Simulation summary

With MACE-MPA-0 (machine-learned potential), we obtain for S substituting for Sb in In₃P₂Sb in #156 (+2% biaxial strain in the (0001) plane (cubic {111}), 1 in 4 substituted) a substitution energy of -0.81 eV.
With DFT-r2SCAN, we obtain for Pb substituting for Cu in MgCuP in #62 (substituted fraction x = 1/8) a substitution energy of 3.64 eV.
With DFT-r2SCAN, we obtain for Pd substituting for Co in Mo₃CoB₃ in #63 (substituted fraction x = 1/6) a substitution energy of 1.19 eV.
Calculations on In substituting for Al (site 1 of 5) in Al₅PAs₄ in #160 (substituted fraction x = 1/15) with rSCAN (remark: doubtful: it includes the strain energy of another functional's geometry) yield a substitution energy of 0.65 eV.
Calculations on Ti substituting for Sc (site 1 of 2) in Sc3AlN4 in R-3m (1 in 12) with DFT-r2SCAN yield a substitution energy of 0.46 eV.
With DFT-PBEsol, we obtain for Ga substituting for Al in InAlBi₂ in #115 (substituted fraction x = 1/8) a substitution energy of -0.07 eV.
With vdW-DF, we obtain for Zn substituting for Al in ScAlAs₂ in #166 (substituted fraction x = 1/7) (remark: doubtful: it includes the strain energy of another functional's geometry) a substitution energy of 0.59 eV.
Calculations on In substituting for Ga (14-fold site) in Li₂RhPtGa₄ in #166 (+2% biaxial strain in the (0001) plane (cubic {111}), 1 in 16 substituted) with DFT-r2SCAN yield a substitution energy of 0.15 eV.
Calculations on Cd substituting for Ga in Ti₂GaAs₃ in #187 (substituted fraction x = 1/4) with MACE-MPA-0 (machine-learned potential) yield a substitution energy of 0.13 eV.
With SevenNet-0 (machine-learned potential), we obtain for Ni substituting for Cu in MoSi2-type Hf₂Cu (doped at 1 in 9, biaxially strained by -0.8% in the (001) plane) a substitution energy of -0.49 eV.
Calculations on Si substituting for Sb in rock-salt SnSb (substituted fraction x = 1/16) with PET-OMat-S (machine-learned potential) yield a substitution energy of 1.02 eV.
Calculations on Mo substituting for Ta in TaVO₅ in #62 (substituted fraction x = 1/4) with SCAN (remark: doubtful: it includes the strain energy of another functional's geometry) yield a substitution energy of 3.81 eV.